First-principles data

crystal  space group  system  functional  result
Ti2VSi3  Amm2  +1.6% biaxial strain parallel to (100), zero out-of-plane strain  TPSS  density of states within about 0.2 eV of the Fermi level 0.664 states/eV per atom
Pd3AuSn2  P-3m1  -  PBEsol  density of states within about 0.2 eV of the Fermi level 0.361 states/eV per atom; Drude plasma energy (mean over directions) 5.938 eV; Drude plasma energy (in the basal plane) 6.357 eV; Drude plasma energy (along c) 4.995 eV; resistivity times mean free path, ρλ (mean over directions) 12.31 10⁻¹⁶ Ω m²; resistivity times mean free path, ρλ (in the basal plane) 10.87 10⁻¹⁶ Ω m²
Mg5CdZn4Sn2  I4/mmm  +0.8% biaxial strain parallel to (001)  r2SCAN+D3(BJ)  density of states within about 0.4 eV of the Fermi level 0.317 states/eV per atom; energy relative to the unstrained cell -0.018 meV/atom; mean in-plane stress, positive in tension 0.379 GPa
K2CaCdSb2  P-4m2  +1.2% uniaxial strain along [100]  r2SCAN  volume 35.0 Å³ per atom
PtCu3  R-3m  -  PBEsol  lowest optical phonon at the zone centre (negative if imaginary) 68.54 cm⁻¹
Al2Se2Te  I41md  under an applied pressure of 2 GPa  HSE06  volume 26.9 Å³ per atom
HfZrLi2  P4mm  -  MACE-MPA-0 (machine-learned potential)  shear modulus (Hill average) 19.98 GPa; Young's modulus (Hill average) 49.95 GPa; elastic constant C11 101.9 GPa; elastic constant C12 4.07 GPa; elastic constant C13 21.92 GPa; elastic constant C33 32.24 GPa
Si2Al3  R-3m  -  PBEsol  formation energy 0.13 eV per atom